Computed values

CuIr2Sr2Si3(010) surface [Amm2, no. 38], thickness t = 10.5 Å / HSE06 / calculated band gap 0.00 eV
V4InAlC2 [P-6m2], (11-20) surface, 5.9 Å film / PBEsol / calculated band gap 0.00 eV
Sn7CdO8 [Pmm2, no. 25], free-standing 2D crystal, 1L nanosheet / LDA / calculated band gap 1.79 eV
Cu4Pt3(11-20) surface [R3m, no. 160], thickness t = 4.0 Å / HISS / calculated band gap 0.00 eV
SnIr2LaSb(100) surface [P4/nmm, no. 129], thickness t = 8.8 Å / rev-vdW-DF2 / calculated band gap 0.00 eV
CsCdTlCl6 [P312], (11-20) surface, 10.2 Å film / HISS / calculated band gap 3.99 eV
W4Bi2AgNaO16 [Cm, no. 8] / r2SCANh / calculated band gap 3.79 eV
CuPd3, thin film exposing the (0001) face, thickness ≈ 9 Å, Zn substituted for the outermost Cu / HSE06 / calculated band gap 0.00 eV
Bi2PdCs2(010) surface [Cmcm, no. 63], thickness t = 7.6 Å / PBEsol / calculated band gap 0.48 eV
MgCaS2(001) surface [Cmcm, no. 63], thickness t = 13.7 Å / HISS / calculated band gap 4.64 eV
cesium tetrabromogallate(001) surface [Pnma, no. 62], thickness t = 10.0 Å / HSE06 / calculated band gap 4.89 eV
Ir3Hf2Mg(101) surface [P4/mmm, no. 123], thickness t = 15.0 Å / LDA / calculated band gap 0.00 eV